Q: What does r²SCAN give for BaSiF6 (R-3m)?
A: The shortest Si–F distance is 1.69 Å and the shortest Ba–F distance is 2.79 Å.